Computed values

PBEsol on HSE06 geometries predicts that Co_{Si} in zinc blende Si0.5Ge0.5 (an ordered alloy, charge -1, spin 1, about Cs symmetry, nucleus: Ge with 1 Co at 2.36 Å and 3 Si at 2.39 to 2.40 Å, 2.36 Å from the atom with the most spin) has a Voronoi atomic spin population ρ of 0.097 electrons. PBEsol on r²SCAN+rVV10 geometries predicts that an unsupported 6-cation-layer Hf0.5Zr0.5O2 (101) slab cleaved from the tetragonal P42/nmc phase (3.6 × 3.6 × 5.2 Å indexing cell, Hf,Zr alternating planes, bare, 2 Lu_Hf with 1 V_O per 45 Å² cell, surface-cation-layer dopants) (remark: the same calculation in r2SCAN+rVV10 missed its lab check; the doped film is only metastable; the doped film is only metastable with the dopants in the middle; includes a rearrangement of a face with the dopants in the middle) has an energy change on moving Lu from the film's middle to the site, negative if favorable of -0.389 eV per Lu. LAK on r²SCAN geometries gives an O atom (bonded to 3 In and 1 Ga at 2.05 to 2.28 Å) in amorphous mixed oxide of indium, gallium and zinc in the atomic proportions 3:1:1 (quenched structure 7, no defects) (remark: such values missed their lab check; a learned potential made the glass) a NQCC C_Q for ¹⁷O of -1.89 MHz. DFT (r2SCAN) predicts that Ir_{C} in cubic tantalum carbide (space group Fm-3m) (remark: not checked against measurements) has a heat of solution of iridium (references: bulk Ir, diamond-phase carbon) of 4.93 eV. binary-encounter-Bethe (BEB) theory on G0W0 levels//ωB97X-D3(BJ) gives gaseous RhCp(NCMe) (name: (acetonitrile)(cyclopentadienyl)rhodium) (remark: not checked against measurements) a total electron-impact ionization cross section at 50 eV of 24.8 Å², a total electron-impact ionization cross section at 70 eV of 26.1 Å², a total electron-impact ionization cross section at 100 eV of 25.4 Å², a total electron-impact ionization cross section at 200 eV of 20.3 Å², a total electron-impact ionization cross section at 500 eV of 12.0 Å² and a total electron-impact ionization cross section at 1000 eV of 7.30 Å². r²SCAN with half a core hole gives an O atom (of a hydroxyl; neighbours In at 2.21 Å (which has 6 O), In at 2.25 Å (6 O), In at 2.30 Å (6 O); H at 1.018 Å; 1.02 Å from the defect) at interstitial H (charge +1; as a hydroxyl; nearest metals In at 2.5 Å, In at 2.6 Å, In at 2.6 Å, In at 2.7 Å and Ga at 2.8 Å) in amorphous mixed oxide of indium, gallium and zinc in the atomic proportions 4:1:1 (spectral broadening 1 eV, measured ZnO peak used as the energy calibration standard) (remark: not checked against measurements; a learned potential made the glass) an O K-edge XANES peak height (absolute cross section, peak 1 of 2) of 0.91 Mb and a X-ray absorption cross-section σ at the 2nd of 2 O K-edge peaks of 1.46 Mb. DFT (r2SCAN) gives an In atom (with a share of the trapped electrons; neighbours O at 2.10, 2.11 and 2.13 Å; nearest metal In at 2.76 Å; 1.49 Å from the defect) at an O vacancy with one H 3.4 Å away (charge -1; as H on metal; the missing O was bonded to 3 In and 1 Ga; the metals nearest to the vacant site are In at 1.5 Å, In at 2.0 Å, Ga at 2.2 Å, In at 3.3 Å and Ga at 3.6 Å) in In-Ga-O in the amorphous phase (In:Ga at. ratio 1:1) (remark: such values missed their lab check, which had only other elements; a learned potential made the glass; metals trap two of the electrons, and in HSE06 such forms are almost never as stable as charge +1) a ¹¹⁵In quadrupolar coupling constant C_Q of -236 MHz and an asymmetry parameter of the nuclear quadrupole interaction of 0.77. LC-ωPBE-D3(BJ)/SMD//B3LYP-D4 predicts that the aqueous cleavage of the Si-O bond of Si(CH3)2(OH)-OSiH3 (a cluster model of a low-k organosilicate) by HF with H3PO4 (3 further explicit waters, etchant at 1 mol/L, its parts already together, associative path) (remark: this method missed its lab check) has a free energy of the pre-reaction complex with respect to the isolated reactants at 25 °C of 11.4 kJ mol⁻¹, a Gibbs energy change at 25 °C on going from the separated reactants to transition state 1 (Si-F formation accompanied by 2 H transfers) of 74.8 kJ mol⁻¹, a free energy ΔG of the reaction intermediate referenced to infinitely separated reactants (adduct, 25 °C) of 52.6 kJ mol⁻¹, a free energy of the second transition state (Si–O bond breaking and 2 hydrogen transfers) with respect to the isolated reactants at 25 °C of 66.3 kJ mol⁻¹ and a ΔGPC relative to isolated reactants (T = 25 °C) of 8.4 kJ mol⁻¹. DFT (r2SCAN) gives a free-standing 0.78 nm thick (10-11) film of NbSi2 (space group P6222) (20 atomic layers, both faces Si-terminated and cut 0.67 Å above the next Si layer, 300 K, current along [1-210], by projection on atomic spheres) (remark: partly reconstructed from the ideal cut) a ballistic conductance projected onto layer 7 from the top (Nb), normalised to the total of 12.4 %, a ballistic conductance projected onto layer 8 from the top (Si), normalised to the total of 0.8 %, a ballistic conductance projected onto layer 9 from the top (Si), normalised to the total of 0.8 %, a ballistic conductance projected onto layer 10 from the top (Si), normalised to the total of 0.8 %, a ballistic conductance projected onto layer 11 from the top (Si), normalised to the total of 0.9 % and a ballistic conductance projected onto layer 12 from the top (Si), normalised to the total of 1.0 %. r²SCAN ΔSCF gives F on O's site next to interstitial H in alpha-quartz GeO2 (space group P3121) (charge 0, atom: O with 2 Ge at 1.76 to 1.79 Å, 2.6 Å from the defect) (remark: such values missed their lab check) an O 1s core-level shift relative to the perfect crystal of -0.35 eV, an initial-state component of the oxygen 1s XPS chemical shift, referenced to the defect-free host of -0.25 eV and a core-hole screening component of the oxygen 1s XPS chemical shift vs. the defect-free crystal of -0.10 eV. DFT (r2SCAN) predicts that Mo substituting on the W site at the (211) twin interface in C11b-type WSi2 (solute at its minimum-energy site, area per solute 0.85 nm²) has a solute-to-nearest-Si distance for the Mo solute of 2.48 angstrom, a solute-to-nearest-W distance for the Mo solute of 3.19 angstrom, a q_Bader of the Mo solute of 0.18 e and a volume of the Voronoi polyhedron around the Mo solute of 13.8 Å³. ωB97M-V//r²SCAN+rVV10 gives the reaction O-SiHCl2* + NH3 → O-SiHCl(NH2)* + HCl (co-reactant's ligand exchange; following O-H* + SiHCl3 → O-SiHCl2* + HCl; the grafted Si is bonded to one O of the surface) on hydroxylated α-cristobalite SiO2(101) with 4.9 single silanols per nm² (1.63 nm² surface cell) (remark: r2SCAN+rVV10 missed its lab check on barriers) a highest minimum-to-saddle barrier of 0.67 eV and a saddle-point energy relative to the separated reactants of 0.00 eV. HSE06 on r²SCAN geometries predicts that heavily doped Si (Fd-3m) with Se substituting for 0.781% of the host atoms (3.9×10²⁰ cm⁻³) (neutral dopants on a regular lattice, r2SCAN cell of the dopant-free crystal, SOC off) (remark: not checked against measurements) has a calculated EC − EV of the undoped host of 1.143 eV. optB88-vdW//rev-vdW-DF2 gives CH3N(CH3)CH2CHN(CH3)CH3* dissociation to CH3N(CH3)CHCH2* and N(CH3)2* on the mixed Ni/Si termination of NiSi(010) (b < a < c setting) (remark: not checked against measurements) a reaction energy relative to isolated adsorbed species, without coadsorbate interactions of -0.87 eV. DFT (r2SCAN) gives a Si dangling bond (backed by two C and one N) with added SH near the interface of nitrided SiO2 on 4H-SiC(11-20) (0.7 Å into the 4H-SiC from interface 1) (remark: one site in one model; its depth differs with its charge; this method missed its lab check) a S-H bond distance, charge state 0 of 1.345 angstrom, a S-H stretch harmonic vibrational frequency in the 0 charge state of 2642 cm-1, an anharmonic S-H stretch wavenumber, charge state 0 of 2537 cm-1, a harmonic vibrational frequency of the S-D stretch, charge 0 of 1897 cm-1 and an anharmonic S-D stretch wavenumber at charge state 0 of 1843 cm-1. LAK on r²SCAN geometries predicts that a Zn atom (bonded to 4 O; to 5 O without the defect; 3.15 Å from the defect) at an O vacancy (charge +2; the missing O was bonded to 2 Ga and 1 Zn; nearest metals Ga at 1.8 Å, Zn at 1.9 Å, Ga at 2.7 Å, In at 3.1 Å and Zn at 3.1 Å) in amorphous mixed oxide of indium, gallium and zinc in the atomic proportions 1:3:6 (remark: such values missed their lab check; a learned potential made the glass) has a ⁶⁷Zn NMR quadrupolar coupling parameter C_Q of -15.4 MHz. RPBE gives N diffusion along the Σ5 (001) twist grain boundary in fcc Rh (remark: the same calculation in r2SCAN missed its lab check) an interstitial N migration energy along [310] of 1.10 eV and an interstitial N migration energy along [-130] of 0.94 eV. BEEF-vdW on rescaled rev-vdW-DF2 geometries predicts that outward diffusion of nitrogen at the ferromagnetic Ni(111) surface (least strongly bound atom of the N adlayer (4.2 nm⁻², 2 per cell), from its lowest-energy site within 2.15 Å below the surface to its lowest-energy adsorption site, other adatoms remaining on the surface) (remark: not checked against measurements; the saddle leads to a state with another adatom moved) has an overall barrier height excluding zero-point energy of 0.44 eV. LC-ωPBE-D3(BJ)/SMD//B3LYP-D4 gives the aqueous cleavage of the Al-O bond of AlCl2(H2O)-OAl(OH)2(H2O) (a cluster model of Al2O3) by HF2⁻ (3 further explicit waters, etchant at 1 mol/L, a path on which the metal first binds the new group) (remark: this method missed its lab check; the change with temperature is unreliable; the metal has fewer neighbors than in many solids, so may react far more easily than its film; the metal may hold too few waters; ωB97M-V's barriers on metals are below measured ones; forms with a further bridge, which can be much lower, were left out) a base-10 logarithm of the per-bond Eyring rate in s⁻¹ at 80 °C and an etchant concentration of 1 mol L⁻¹ of 8.1. r²SCAN on HSE06 geometries gives the (N_{O} + N_{O}) complex in zircon-type ZrSiO4 (charge -1, spin 1/2, about C1 symmetry, nucleus: Zr with 7 O at 2.13 to 2.30 Å and 1 N at 2.16 Å, 2.16 Å from the atom with the most spin) (remark: this charge is never the stable one) a Voronoi atomic spin population ρ of -0.001 electrons. DFT (r2SCAN) gives the V_Ti–F complex in hexagonal Ti2AlN (space group P63/mmc) (F coordination: 1 Al + 2 Ti) (remark: rough, from a coarse k-mesh) a relaxation volume of 4.1 Å³. ωB97X-D3(BJ) gives gaseous LaCl3(NMe3) (name: trichloro(trimethylamine)lanthanum) a zero-point vibrational energy of 3.432 eV. LAK on r²SCAN geometries predicts that an In atom (neighbours O at 2.08, 2.15, 2.22, 2.24 and 2.62 Å; nearest metal In at 3.13 Å; 3.65 Å from the defect) with the most spin in its sphere at an O vacancy (charge +1; the missing O was bonded to 3 In; nearest metals In at 2.2 Å, In at 2.3 Å, In at 2.8 Å, Zn at 3.6 Å and In at 3.7 Å) in amorphous mixed oxide of indium, gallium and zinc in the atomic proportions 10:1:1 (remark: a learned potential made the glass; it may ionize in a larger cell; this form is never the stable one in HSE06) has a local s spin magnetization inside the PAW sphere of 0.100 electrons, a p-electron spin moment of the atom within its PAW sphere of 0.059 electrons and a d contribution to the atomic spin moment inside the PAW sphere of 0.002 electrons. RPBE//r²SCAN+rVV10 predicts that the reaction SiH3* → SiH2* + H* (decomposition of an adsorbed fragment; the group's H moves to a surface N atom that is two bonds from its site, and its Si atom bonds to a surface In atom that is three or more bonds from its site) at two bonded surface atoms (In-H and N-SiH3) on otherwise adsorbate-free InN(10-10) surface (1.61 nm² surface cell) (remark: r2SCAN+rVV10 missed its lab check on barriers; other bonds change too; the product isn't quite the equation's) has a reverse barrier of 0.87 eV. harmonic transition-state theory on RPBE//rev-vdW-DF2 predicts that the reaction N2H4* → 2 NH2* on Ru(10-15) precovered with 1.8 (EtCp) per nm² (surface cell area 1.69 nm²) has a lg(k_fwd/s⁻¹) at 200 °C of 12.5, a lg(k_fwd/s⁻¹) at 300 °C of 12.7, a lg(k_fwd/s⁻¹) at 400 °C of 12.8 and a log10(k_rev/s⁻¹) at 300 °C, per site at unit coverages of -11.3. G0W0@ωB97X-D3(BJ)//ωB97X-D3(BJ) predicts that gaseous Rh(EtCp)(CO) (name: carbonyl(ethylcyclopentadienyl)rhodium) (remark: not checked against measurements; a ground state's spin is unsure) has a binding energy of occupied level 19, counted from the highest, with levels of like energy grouped of 20.5 eV, a binding energy of occupied level 20, counted from the highest, with levels of like energy grouped of 22.6 eV, a binding energy of occupied level 21, counted from the highest, with levels of like energy grouped of 24.8 eV, a binding energy of occupied level 22, counted from the highest, with levels of like energy grouped of 27.1 eV and a binding energy of occupied level 23, counted from the highest, with levels of like energy grouped of 33.7 eV. r²SCAN+rVV10 gives a surface In atom (bonded to 5 O, and to Cl of the adsorbate; 0.8 Å below the adsorbate-free surface's top heavy atom; one of 2 alike) beside reacted SiHCl3 (split into Cl2HSi (on O) and Cl (on In)) on clean (111) facet of bixbyite-structured In2O3 (at a coverage of 0.56/nm²) (remark: other products may be lower) a shortest In-O bond distance of 2.13 angstrom, a longest In–O bond length of 2.31 angstrom and an In–Cl bond length to the adsorbate of 2.71 angstrom. LAK on r²SCAN geometries gives Zn2SnO4 (P4122) with Cl at 3.1×10²¹ cm⁻³ on 6.25% of O sites (periodic array of neutral dopants, site beside 3 Zn and 1 Sn, at the undoped r2SCAN lattice, no spin-orbit coupling) (remark: not checked against measurements) a shift on doping of the fourth-lowest level into which the valence band edge splits of 0.051 eV and a spectral weight of the fourth-lowest level into which the valence band edge splits of 30 %. hybrid DFT (HSE06) gives O at an interstitial site in amorphous Ga-Zn oxide (Ga:Zn = 2:1 at. ratio) (at a site where it rests at charge 0 as a peroxide ion, with O bonded to Ga at 1.95 Å, Zn at 2.03 Å, Ga at 2.03 Å, and O bonded to Ga at 1.99 Å, Zn at 2.22 Å) (remark: a learned potential made the glass; not checked against measurements, and a related check on crystals missed; a single hole may be bound too weakly; one site in one model; includes a lasting rearrangement of the glass; a lower form of another sort isn't counted) an effective correlation energy U_eff of -1.28 eV. binary-encounter-Bethe (BEB) theory on G0W0 levels//ωB97X-D3(BJ) predicts that gaseous W(CO)2(NH3) (name: amminedicarbonyltungsten) (remark: not checked against measurements) has an electron-impact ionization rate constant (Maxwellian EEDF, Te = 2 eV) of 2.6e-15 m³/s, an electron-impact ionization rate constant (Maxwellian EEDF, Te = 3 eV) of 1.1e-14 m³/s, an electron-impact ionization rate constant (Maxwellian EEDF, Te = 5 eV) of 4.5e-14 m³/s and an electron-impact ionization rate constant (Maxwellian EEDF, Te = 10 eV) of 1.6e-13 m³/s. r²SCAN on HSE06 geometries predicts that In on Hf's site in HfO2 (space group Pca21) (charge +1, spin 1, about C1 symmetry, nucleus: Hf with 7 O at 2.03 to 2.18 Å, 3.16 Å from the atom with the most spin) (remark: a lower, rearranged state exists; the electron may be partly the host's own) has a Voronoi atomic spin population ρ of -0.021 electrons. RPBE//rev-vdW-DF2 predicts that HfH(NH2)Cp adsorbed on Hf/N-terminated HfN(100) (remark: the same calculation in rev-vdW-DF2 missed its lab check) has a ΔEf [Hf(s), CH4(g), NH3(g), H2(g) reference] of 3.93 eV.